ωB97M-V//ωB97X-D3(BJ) predicts that gaseous LaCl2(py) (name: dichloro(pyridine)lanthanum) (remark: not checked against measurements) has an adiabatic electron affinity of 1.88 eV.

r2SCAN-D4//ωB97X-D3(BJ) predicts that gaseous Zr(SiMe3)(OMe)3 (name: trimethoxo(trimethylsilyl)zirconium) (remark: not checked against measurements; the ion is at best metastable; a dipole-bound anion wouldn't show in this basis) has an adiabatic electron affinity of 0.02 eV.

ωB97M-V//ωB97X-D3(BJ) predicts that gaseous SiH2(PH3) (name: dihydrido(phosphine)silicon) (remark: not checked against measurements) has an adiabatic electron affinity (the anion is in loosely held pieces) of 0.20 eV and an anion vertical detachment energy (the anion is in loosely held pieces) of 1.06 eV.

ωB97M-V//ωB97X-D3(BJ) predicts that gaseous Zr(vinyl)(NMe2)2 (name: bis(dimethylamido)(vinyl)zirconium) (remark: not checked against measurements) has an adiabatic electron affinity of 0.09 eV.

B2GP-PLYP-D3(BJ)//ωB97X-D3(BJ) predicts that gaseous Sn(OH)(iPr-amd) (name: (N,N'-diisopropylacetamidinato)(hydroxo)tin) (remark: not checked against measurements; the ion is at best metastable; a dipole-bound anion wouldn't show in this basis) has an adiabatic electron affinity of -0.07 eV.

CCSD(T)//ωB97X-D3(BJ) predicts that gaseous SnMe3(OMe) (name: methoxotrimethyltin) (remark: not checked against measurements; the ion is at best metastable) has an adiabatic electron affinity of -0.35 eV and an anion vertical detachment energy of 1.27 eV.

ωB97M-V//ωB97X-D3(BJ) predicts that gaseous WO2(NEt2) (name: (diethylamido)dioxotungsten) (remark: not checked against measurements) has an adiabatic electron affinity of 1.79 eV.

CCSD(T)//ωB97X-D3(BJ) gives gaseous MoO3 (name: molybdenum trioxide) an adiabatic electron affinity of 3.13 eV.

B2GP-PLYP-D3(BJ)//ωB97X-D3(BJ) gives gaseous MoCl2(NCMe) (name: (acetonitrile)dichloromolybdenum) (remark: not checked against measurements; a ground state's spin is unsure; the ion may have a lower form) an adiabatic electron affinity of 1.62 eV.